Computed values

| crystal | system | method | remark | result |
|---|---|---|---|---|
| inward diffusion of P at the Al-terminated RuAl(100) surface | 1.4 P atoms/nm², from its most stable site on the surface to that 2.15 to 4.3 Å deep | RPBE on rescaled rev-vdW-DF2 geometries | not checked against measurements; the saddle leads to a state with a displaced host atom | zero-point-exclusive overall barrier height 4.02 eV |
| α-cristobalite SiO2(101) with 4.9 single silanols per nm² | reaction O-H* + Al(NMe2)3 → O-Al(NMe2)2* + HNMe2 (first ligand exchange), 1.63 nm² cell | RPBE//r²SCAN+rVV10 | r2SCAN+rVV10 missed its lab check on barriers; no saddle was found; the barrier from the intact adsorbed state is unknown; the path ends above the lowest product, and the step's own rise may be far lower | overall barrier for reaction and desorption, taken as the largest uphill energy difference from any earlier to any later state 1.00 eV |
| hydroxylated α-Al₂O₃(0001) (15.3 bridging OH nm⁻²) | reaction O-H* + Al(OMe)3 → O-Al(OMe)2* + MeOH (first ligand exchange), 1.37 nm² cell | r²SCAN+rVV10 | this method missed its lab check on barriers; the path ends above the lowest product, and the step's own rise may be far lower | overall barrier for reaction and desorption, taken as the largest uphill energy difference from any earlier to any later state 1.24 eV |
| inward diffusion of N at the stepped Ir(211) surface | the most weakly bound atom of an adsorbed layer of 9.6 N atoms/nm² (7 per cell), with the others left on the surface, from its most stable site on the surface to that up to 2.15 Å deep | r²SCAN+rVV10 on rescaled rev-vdW-DF2 geometries | not checked against measurements; metastable, as a structure with two adatoms bonded lies lower | zero-point-exclusive overall barrier height 1.60 eV |